PET-OMAD-S+D3(BJ) (machine-learned potential) predicts that Cd5SSe2Te2 in R3m has a lowest optical phonon at the zone centre (negative if imaginary) of 17.78 cm⁻¹.